{"formula": "W(110) surface covered by half a monolayer of oxygen on triply coordinated sites in a (2×1) pattern", "case": "tetrakis(dimethylamido)hafnium adsorbed on a full inhibitor layer of aniline (bound by aniline → C6H6N* + ½ H2; 3.5 per nm²), less one molecule per cell,, surface cell area 1.70 nm²", "xc": "r2SCAN+rVV10", "d(H_ads–W_surf), shortest [Å]": 2.92, "elevation of the precursor's Hf above the highest non-hydrogen atom of the undisturbed layer [Å]": 1.2, "net Bader charge of the adsorbed molecule [e]": 0.04}